Calculated properties

According to r²SCAN, O-deficient site (V_O) with added H close to the a-HfO$_2$/a-Al$_2$O$_3$ interface (1.9 Å into the amorphous Al2O3 from interface 1) (remark: one site in one model; the passivant doesn't stay bonded at the defect; this method missed its lab check) has a r(O-H) at charge +3 of 0.967 angstrom, an ω$_e$ of the O-H stretch, charge state +3 of 3716 cm⁻¹, an anharmonic ν(O-H), q = +3 of 3535 cm⁻¹, a harmonic O-D stretching-mode wavenumber in the +3 charge state of 2705 cm⁻¹ and an anharmonic O-D stretch wavenumber at charge state +3 of 2609 cm⁻¹.